Simulation summary

At the PBE level, C2HfMo in #166 shows a DOS near E_F (about ±0.2 eV) of 0.314 states/eV per atom and a Fermi velocity averaged over the Fermi surface of 5.175 10⁵ m/s. According to LAK, ZrMo2TiSi4 in Pmm2 has a DOS near E_F (about ±0.2 eV) of 0.436 states/eV per atom. According to PBE, PdPtSi4Ti2 in #6 (at 5 GPa) has a DOS near E_F (about ±0.2 eV) of 0.424 states/eV per atom. According to PBE, ordered TaAs0.5P0.5 in #44 (+1% uniaxial strain along [010], other dimensions held) has a DOS near E_F (about ±0.2 eV) of 0.142 states/eV per atom, a strain energy E_s of 1.477 meV/atom and a σ (uniaxial, tension positive) of 3.028 GPa. According to GFN1-xTB (tight binding), CGeSi2 in #8 has a DOS near E_F (about ±0.2 eV) of 0.374 states/eV per atom. At the PBEsol level, an atomically thin sheet of Nb2PdTe6 (-1.5% biaxial strain in its plane) shows a DOS near E_F (about ±0.2 eV) of 0.368 states/eV per atom, a strain energy E_s of 4.402 meV/atom and a mean in-plane 2D stress (positive = tensile) of -1.071 N/m. According to LDA, beta-tin silicon in #141 has a DOS near E_F (about ±0.2 eV) of 0.363 states/eV per atom and a Fermi velocity averaged over the Fermi surface of 12.56 10⁵ m/s. According to LDA (VWN), simple cubic tin (remark: doubtful) has a DOS near E_F (about ±0.2 eV) of 0.576 states/eV per atom and a Fermi velocity averaged over the Fermi surface of 13.38 10⁵ m/s. At the r2SCAN level, Co7Mn in #35 (+1% uniaxial strain along [100]) shows a DOS near E_F (about ±0.2 eV) of 0.927 states/eV per atom, a spin polarization around the Fermi energy of -70.88 % and a largest local magnetic moment (spin contribution) of 3.383 μB. At the PBEsol level, CaNbO6Sc2 in #155 shows a DOS near E_F (about ±0.2 eV) of 0.431 states/eV per atom. According to LDA, Ge2SiC in P3m1 has a DOS near E_F (about ±0.2 eV) of 0.283 states/eV per atom. According to TPSS, Ge (germanium) in #206 has a DOS near E_F (about ±0.2 eV) of 0.199 states/eV per atom.